Simulation summary

According to PBEsol, Y2O2Se (space group P-3m1) (-3% uniaxial strain along [11-20]) has an elastic strain energy of 7.716 meV atom⁻¹ and a uniaxial stress (tension positive) of -4.843 GPa.
At the HSE06 level, LiInSeTe (space group R3m) shows a theoretical energy gap of 1.83 eV.